compound  system  theory  remark  energy barrier for polarization switching [meV per 8-atom cell]
an NbOI2-type monolayer of NbOFCl (F above, Cl below)  uniform polarization reversal at fixed lattice  HSE06 on r2SCAN+rVV10 geometries  not checked against measurements; not at this method's own saddle  16.47
NbOI2-type NbOClI monolayer with Cl-bridged metal dimers (Cl and I alternating on the bridges)  uniform polarization reversal at fixed lattice  HSE06 on r2SCAN+rVV10 geometries  not checked against measurements; not at this method's own saddle  30.87